DFT results

Q: What does unimolecular rate theory on ωB97M-V//PBE0-D3(BJ) give for gaseous Mo((CH3)3CN)2(N(CH3)2)2 (10 Pa in 100 Pa of N2) (remark: this method missed its lab check on main-group rates)?
A: The log10 of the total unimolecular decomposition rate constant in s⁻¹ at 100 °C, one-step channels is -11.5, the log10 of the total unimolecular decomposition rate constant in s⁻¹ at 200 °C, one-step channels is -6.4, the log10 of the total unimolecular decomposition rate constant in s⁻¹ at 300 °C, one-step channels is -2.9, the log10 of the total unimolecular decomposition rate constant in s⁻¹ at 400 °C, one-step channels is 0.1 and the thermal decomposition temperature, defined by k = 0.01 s⁻¹ for total one-step unimolecular decomposition is 330 °C.

Q: What does unimolecular rate theory on CCSD(T)//PBE0-D3(BJ) give for gaseous Al(C2H5)2Cp (10 Pa in a N2 background of 100 Pa) (remark: the same calculation in ωB97M-V missed its lab check on main-group rates)?
A: The log10 of the total unimolecular decomposition rate constant in s⁻¹ at 100 °C, one-step channels is -10.3, the log10 of the total unimolecular decomposition rate constant in s⁻¹ at 200 °C, one-step channels is -5.4, the log10 of the total unimolecular decomposition rate constant in s⁻¹ at 300 °C, one-step channels is -2.2, the log10 of the total unimolecular decomposition rate constant in s⁻¹ at 400 °C, one-step channels is 0.0 and the thermal decomposition temperature, defined by k = 0.01 s⁻¹ for total one-step unimolecular decomposition is 310 °C.

Q: What does unimolecular rate theory on CCSD(T)//PBE0-D3(BJ) give for gaseous Ni(dmap)2 (10 Pa in 100 Pa of N2, dmap: 1-dimethylamino-2-propoxide) (remark: the same calculation in ωB97M-V missed its lab check on main-group rates; faster routes may be missing; the fastest channel needs a change of spin, so may be far slower; a ground state's spin is unsure)?
A: The log10 of the total unimolecular decomposition rate constant in s⁻¹ at 100 °C, one-step channels is -14.8, the log10 of the total unimolecular decomposition rate constant in s⁻¹ at 200 °C, one-step channels is -6.8, the log10 of the total unimolecular decomposition rate constant in s⁻¹ at 300 °C, one-step channels is -1.6, the log10 of the total unimolecular decomposition rate constant in s⁻¹ at 400 °C, one-step channels is 0.8 and the thermal decomposition temperature, defined by k = 0.01 s⁻¹ for total one-step unimolecular decomposition is 290 °C.

Q: What does unimolecular rate theory on PBE0-D3(BJ) give for gaseous SiHBr3 (10 Pa in a N2 background of 100 Pa) (remark: the same calculation in ωB97M-V missed its lab check on main-group rates)?
A: The log10 of the total unimolecular decomposition rate constant in s⁻¹ at 100 °C, one-step channels is -19.8, the log10 of the total unimolecular decomposition rate constant in s⁻¹ at 200 °C, one-step channels is -12.7, the log10 of the total unimolecular decomposition rate constant in s⁻¹ at 300 °C, one-step channels is -8.2, the log10 of the total unimolecular decomposition rate constant in s⁻¹ at 400 °C, one-step channels is -5.1 and the thermal decomposition temperature, defined by k = 0.01 s⁻¹ for total one-step unimolecular decomposition is 550 °C.

Task: estimate the unimolecular rate theory on ωB97M-V//PBE0-D3(BJ) result for gaseous Al(C2H5)2(dmap) (10 Pa in 100 Pa of N2, dmap: 1-dimethylamino-2-propoxide) (remark: this method missed its lab check on main-group rates).
Answer: log10 of the total unimolecular decomposition rate constant in s⁻¹ at 100 °C, one-step channels -16.1, log10 of the total unimolecular decomposition rate constant in s⁻¹ at 200 °C, one-step channels -9.9, log10 of the total unimolecular decomposition rate constant in s⁻¹ at 300 °C, one-step channels -5.9, log10 of the total unimolecular decomposition rate constant in s⁻¹ at 400 °C, one-step channels -3.1 and thermal decomposition temperature, defined by k = 0.01 s⁻¹ for total one-step unimolecular decomposition 445 °C

Task: estimate the unimolecular rate theory on ωB97M-V//PBE0-D3(BJ) result for gaseous Al(CH3CH(CH3)O)(CH3)2 (10 Pa in a N2 background of 100 Pa) (remark: this method missed its lab check on main-group rates).
Answer: log10 of the total unimolecular decomposition rate constant in s⁻¹ at 100 °C, one-step channels -7.4, log10 of the total unimolecular decomposition rate constant in s⁻¹ at 200 °C, one-step channels -2.2, log10 of the total unimolecular decomposition rate constant in s⁻¹ at 300 °C, one-step channels 0.6, log10 of the total unimolecular decomposition rate constant in s⁻¹ at 400 °C, one-step channels 2.5 and thermal decomposition temperature, defined by k = 0.01 s⁻¹ for total one-step unimolecular decomposition 205 °C

Q: What does unimolecular rate theory on CCSD(T)//PBE0-D3(BJ) give for gaseous Al(CH3CH(CH2)CH3)2(CH3O) (10 Pa in 100 Pa of N2) (remark: the same calculation in ωB97M-V missed its lab check on main-group rates)?
A: The log10 of the total unimolecular decomposition rate constant in s⁻¹ at 100 °C, one-step channels is -10.5, the log10 of the total unimolecular decomposition rate constant in s⁻¹ at 200 °C, one-step channels is -5.5, the log10 of the total unimolecular decomposition rate constant in s⁻¹ at 300 °C, one-step channels is -2.3, the log10 of the total unimolecular decomposition rate constant in s⁻¹ at 400 °C, one-step channels is 0.0 and the thermal decomposition temperature, defined by k = 0.01 s⁻¹ for total one-step unimolecular decomposition is 310 °C.

Task: estimate the unimolecular rate theory on ωB97M(2)//PBE0-D3(BJ) result for gaseous Hf(CH3O)(MeCp)2(CH3) (10 Pa in 100 Pa of N2) (remark: the same calculation in ωB97M-V missed its lab check on main-group rates).
Answer: log10 of the total unimolecular decomposition rate constant in s⁻¹ at 100 °C, one-step channels -10.2, log10 of the total unimolecular decomposition rate constant in s⁻¹ at 200 °C, one-step channels -5.5, log10 of the total unimolecular decomposition rate constant in s⁻¹ at 300 °C, one-step channels -2.4, log10 of the total unimolecular decomposition rate constant in s⁻¹ at 400 °C, one-step channels -0.2 and thermal decomposition temperature, defined by k = 0.01 s⁻¹ for total one-step unimolecular decomposition 315 °C

Q: What does unimolecular rate theory on ωB97M-V//PBE0-D3(BJ) give for gaseous Al(CH3CH(CH2)CH3)Br2 (10 Pa in 100 Pa of N2) (remark: this method missed its lab check on main-group rates)?
A: The log10 of the total unimolecular decomposition rate constant in s⁻¹ at 100 °C, one-step channels is -4.4, the log10 of the total unimolecular decomposition rate constant in s⁻¹ at 200 °C, one-step channels is -0.8, the log10 of the total unimolecular decomposition rate constant in s⁻¹ at 300 °C, one-step channels is 1.5, the log10 of the total unimolecular decomposition rate constant in s⁻¹ at 400 °C, one-step channels is 3.2 and the thermal decomposition temperature, defined by k = 0.01 s⁻¹ for total one-step unimolecular decomposition is 160 °C.

Q: What does unimolecular rate theory on ωB97M-V//PBE0-D3(BJ) give for gaseous BHI2 (10 Pa in a N2 background of 100 Pa) (remark: this method missed its lab check on main-group rates)?
A: The log10 of the total unimolecular decomposition rate constant in s⁻¹ at 100 °C, one-step channels is -33.9, the log10 of the total unimolecular decomposition rate constant in s⁻¹ at 200 °C, one-step channels is -24.2, the log10 of the total unimolecular decomposition rate constant in s⁻¹ at 300 °C, one-step channels is -17.9 and the log10 of the total unimolecular decomposition rate constant in s⁻¹ at 400 °C, one-step channels is -13.6.

Task: estimate the unimolecular rate theory on ωB97M(2)//PBE0-D3(BJ) result for gaseous Al(CH3CH(CH2)CH3)2(N(CH3)2) (10 Pa in a N2 background of 100 Pa) (remark: the same calculation in ωB97M-V missed its lab check on main-group rates).
Answer: log10 of the total unimolecular decomposition rate constant in s⁻¹ at 100 °C, one-step channels -6.8, log10 of the total unimolecular decomposition rate constant in s⁻¹ at 200 °C, one-step channels -2.6, log10 of the total unimolecular decomposition rate constant in s⁻¹ at 300 °C, one-step channels 0.2, log10 of the total unimolecular decomposition rate constant in s⁻¹ at 400 °C, one-step channels 2.2 and thermal decomposition temperature, defined by k = 0.01 s⁻¹ for total one-step unimolecular decomposition 220 °C

Q: What does unimolecular rate theory on r2SCAN-D4//PBE0-D3(BJ) give for gaseous SiH3I (10 Pa in a N2 background of 100 Pa) (remark: the same calculation in ωB97M-V missed its lab check on main-group rates)?
A: The log10 of the total unimolecular decomposition rate constant in s⁻¹ at 100 °C, one-step channels is -19.6, the log10 of the total unimolecular decomposition rate constant in s⁻¹ at 200 °C, one-step channels is -12.9, the log10 of the total unimolecular decomposition rate constant in s⁻¹ at 300 °C, one-step channels is -8.6, the log10 of the total unimolecular decomposition rate constant in s⁻¹ at 400 °C, one-step channels is -5.6 and the thermal decomposition temperature, defined by k = 0.01 s⁻¹ for total one-step unimolecular decomposition is 585 °C.